DFT results

BaCO3 in R3m | DFT (r2SCAN) | formation energy -2.43 eV per atom [experiment: BaCO3 (Pnma): formation enthalpy = -291 kcal/mol (298 K)]
orthorhombic Bi2O5Si in #36 | hybrid DFT (HSE06) | calculated band gap with spin-orbit coupling 3.68 eV
K2Te3 in Pnma, (011) surface | r2SCAN+rVV10 | surface energy 0.25 J/m²
FeGaMgO4 in #74, (001)-oriented surface | r2SCAN+U | surface energy 1.35 J/m²
Ga3Ge in #225 | DFT (r2SCAN) | formation energy 0.27 eV per atom
AlLa3O in #221 | r2SCAN+rVV10 | surface energy of the lowest termination of the easiest face 1.02 J/m² | work function of the lowest termination of the easiest face 2.55 eV
Al2O5V in #63, double counting: following, kelvin: 600 | r2SCAN+DMFT at 600 K, paramagnetic | paramagnet's largest lasting local moment along one axis by DMFT 0.98 μB
CuPt2S4 in I41/amd | hybrid DFT (HSE06) | density 7.80 g/cm³ | energy above competing phases 81 meV/atom
InGa8Al7As8P8 in P1 | r2SCANh | calculated band gap 2.05 eV
CeCu2Na2Te4 in #12 | r2SCAN+rVV10 | bulk modulus 30 GPa
GeNaSbTe3 in #156 | r2SCAN+rVV10 | density 5.61 g/cm³ | energy above competing phases 24 meV/atom | cohesive energy 2.94 eV/atom [experiment: Ge0.5Na0.5Sb0.5Te1.5 (alloy, cubic, Fm-3m): density = 5.64 g/cm³ (X-ray density, metastable, quenched)]
BiSbSi2Te6 in R3 | r2SCAN+rVV10 | volume 33.0 Å³ per atom
C16Ta8WZr7 in #2 | DFT (r2SCAN) | volume 11.8 Å³ per atom
Ag20Au15Ga in Pmm2 | DFT (r2SCAN) | formation energy -0.06 eV per atom
Nd3P2Te in #164 | DFT (r2SCAN) | volume 27.8 Å³ per atom
AgAs2Ga3Te2 in #115 | r2SCAN+rVV10 | formation energy -0.34 eV per atom